DFT results

HSE run on trigonal HgTiTeO6 in P312, No. 149 finished: calculated E_g^dir = 3.76 eV